* orthorhombic NbCuSn [Pnma]: DFT-PBEsol density of states within about 0.4 eV of the Fermi level 0.337 states/eV per atom
* RuRh [P-3m1], Pt substituting for Rh (next to 12 Rh), 25% Pt: DFT-PBEsol density of states within about 0.4 eV of the Fermi level 1.181 states/eV per atom
* hexagonal Sr5Ga2Al3Sn [P-6m2], substitutional lead on the gallium site, 1 out of 6: TASK density of states within about 0.4 eV of the Fermi level 0.253 states/eV per atom
* trigonal TiRhP [P31m], neutral rhodium-on-titanium antisite, 27-atom supercell: DFT-r2SCAN density of states within about 0.4 eV of the Fermi level 0.606 states/eV per atom